Simulation summary

compound	space group	theory	inverse screening radius [Å⁻¹]
Al8In3P12Sb	#1	a fit to the RPA's screening (on r2SCAN's bands)	1.19
Al2SiTe	#115	a fit to the RPA's screening (on r2SCAN's bands)	1.15
AlCdSbSe	#160	a fit to the RPA's screening (on r2SCAN's bands)	1.15
Cd2MgTe3	#9	a fit to the RPA's screening (on r2SCAN's bands)	1.12
Ga6O14Ra5	#36	a fit to the RPA's screening (on r2SCAN's bands)	1.33
rock-salt SrO	Fm-3m	a fit to the RPA's screening (on r2SCAN's bands)	1.39
chalcopyrite silver aluminum sulfide	-	a fit to the RPA's screening (on r2SCAN's bands)	1.27
Ba2In2O5 (barium indate)	#46	a fit to the RPA's screening (on r2SCAN's bands)	1.34